Crystal & Space group & Method & Energy of formation [eV per atom] \\
\hline
Sn$_{3}$SiO$_{8}$ & P$\bar{4}$m2, no. 115 & hybrid DFT (HSE06) & -1.69 \\